- Mo(CH2CHCH2)4(g) + 8 O3(g) → Mo(s) + 12 CO2(g) + 10 H2(g): RPBE//rev-vdW-DF2 (remark: this method missed its lab check, putting depositions too far uphill) reaction energy (electronic) -59.78 eV, Gibbs reaction energy at 200 °C, all gases at 1 bar each -69.17 eV, Gibbs reaction energy at 300 °C, all gases at 1 bar each -70.83 eV, Gibbs reaction energy at 400 °C, all gases at 1 bar each -72.49 eV
- reaction Rh(Me-amd)(CO)2(g) + 5/2 O3(g) → Rh(s) + 2 HCN(g) + 3 CO(g) + 5/2 O2(g) + CH4(g) + 3/2 H2O(g), Me-amd: N,N'-dimethylacetamidinate: RPBE//rev-vdW-DF2 (remark: this method missed its lab check, putting depositions too far uphill) reaction energy (electronic) -4.86 eV, Gibbs reaction energy at 200 °C, all gases at 1 bar each -9.79 eV, Gibbs reaction energy at 300 °C, all gases at 1 bar each -10.73 eV, Gibbs reaction energy at 400 °C, all gases at 1 bar each -11.66 eV
- reaction 2 Ru(CO)5(g) + Si3H8(g) → Ru2Si3(s) + 10 CO(g) + 4 H2(g): r2SCAN+rVV10//rev-vdW-DF2 (remark: this method missed its lab check, putting depositions too far uphill) reaction energy (electronic) 3.39 eV, Gibbs reaction energy at 200 °C, all gases at 1 bar each -3.88 eV, Gibbs reaction energy at 300 °C, all gases at 1 bar each -5.25 eV, Gibbs reaction energy at 400 °C, all gases at 1 bar each -6.61 eV
- the reaction 10 TaN(s) + (CH3)2NNH2(g) → 2 Ta5N6(s) + 2 CH4(g): RPBE//rev-vdW-DF2 (remark: not checked against measurements) reaction energy (electronic) -3.08 eV, Gibbs reaction energy at 200 °C, all gases at 1 bar each -4.06 eV, Gibbs reaction energy at 300 °C, all gases at 1 bar each -4.20 eV, Gibbs reaction energy at 400 °C, all gases at 1 bar each -4.35 eV